First-principles data

According to DFT (r2SCAN), the Co-Ga-Sn compound CoGaSn [F-43m, no. 216] has an average Bader volume of Co of 14.6 Å3, an average Bader volume of Ga of 15.8 Å3 and an average Bader volume of Sn of 20.3 Å3.
At the DFT (r2SCAN) level, the Sc-Ti-Sn compound Sc5Ti5Sn6 [Amm2, no. 38] shows an atomic volume of 21.1 A^3/atom.
At the hybrid DFT (HSE06) level, strontium iron osmium oxide (Sr4FeOsO8) [Cmmm, no. 65] shows a theoretical lowest direct bandgap of 2.39 eV.
At the DFT (r2SCAN) level, the Cr-Mn-Co compound Cr2MnCo [Pmmm, no. 47] shows a formation enthalpy of -0.01 eV atom⁻¹.
According to r2SCAN+U, magnesium chromium vanadium oxide (Mg2CrV3O11) [P-1, no. 2] has a net magnetic moment μ of 0.00 μB per atom.
At the hybrid DFT (HSE06) level, MoSb2O6 [P-1] shows a theoretical VBM–CBM gap of 2.40 eV.
According to DFT (r2SCAN), KEuCr2O8 [C2/m] has a potassium electric field gradient (Vzz) of -1.83 ×10²¹ V/m², a quadrupole asymmetry parameter for potassium of 0.19, a modulus of the potassium nuclear quadrupole coupling e²Qq/h of 2.67 MHz, a highest NQR transition frequency for K of 1.34 MHz, a chromium electric field gradient (Vzz) of 1.10 ×10²¹ V/m² and a quadrupole asymmetry parameter for chromium of 0.83.
At the DFT (r2SCAN) level, barium lutetium sulfide (BaLu2S4) [Pnma, no. 62] shows an average Bader volume of Ba of 25.4 Å3, an average Bader volume of Lu of 14.0 Å3 and an average Bader volume of S of 29.7 Å3.
According to DFT (r2SCAN), Sc2NiSe [Cmcm] has an average Bader volume of Sc of 11.6 Å3, an average Bader volume of Ni of 22.6 Å3 and an average Bader volume of Se of 28.5 Å3.
At the DFT (r2SCAN) level, the La-Ni-Sn compound La11Ni4Sn6 [C2/m, no. 12] shows a first-neighbor distance r(Ni–Ni) of 2.44 Å, a distance between the nearest nickel and tin atoms of 2.74 Å, a distance between the nearest lanthanum and nickel atoms of 2.84 Å and a distance between the nearest lanthanum and tin atoms of 3.25 Å.
According to DFT (r2SCAN), zinc titanium tin oxide (Zn2Ti2SnO7) [Cmcm, no. 63] has a formation enthalpy of -2.34 eV atom⁻¹.
At the DFT (r2SCAN) level, HfRh3 [Pm-3m] shows a density of states at the Fermi level of 0.80 per eV per atom.